First-principles data

Ge2Sb2S5 (space group P-3m1), sheet, 1 layer by rev-vdW-DF2 → computed bandgap 0.7 eV
Zn$_{6}$S$_{5}$Se (space group P3m1), neutral Zn vacancy ($\mathrm{V_{Zn}}$) (site 5 of 6), 36-atom simulation cell, with respect to the elemental phases by DFT-PBE → formation energy 3.2 eV
In$_{4}$GaAs$_{2}$Sb$_{3}$ (space group R3m) by PET-OMat-S (machine-learned potential) → arithmetic mean of the Voigt and Reuss shear moduli 19.84 GPa, Young's modulus (Voigt–Reuss–Hill average) 51.27 GPa, elastic modulus C$_{11}$ 69.59 GPa, elastic modulus C$_{12}$ 28.77 GPa, elastic modulus C$_{13}$ 23.20 GPa, elastic modulus C$_{33}$ 81.11 GPa
rubidium auride (space group Pm$\bar{3}$m) by HSE06@PBE → computed bandgap 0.5 eV